Calculations on Hg3O2F2 (P21/c) with r²SCAN yield a principal component of the electric field gradient at the oxygen site of -6.61 ×10²¹ V/m², an electric field gradient asymmetry η at the oxygen nucleus of 0.52, a magnitude of e²qQ/h at the O site of 4.09 MHz, a frequency of the uppermost O NQR line of 1.17 MHz, a principal component of the electric field gradient at the fluorine site of 5.26 ×10²¹ V/m² and an electric field gradient asymmetry η at the fluorine nucleus of 0.20.